Computed values

PET-OMAD-S (machine-learned potential) predicts that TiPdAl [P63/mmc] has a formation energy of -0.70 eV/atom.